First-principles data

HSE12s gives TaNbNi(110) surface (Fmmm) (film 4.2 angstroms in thickness) a calculated E$_{g}$ of 0.00 eV.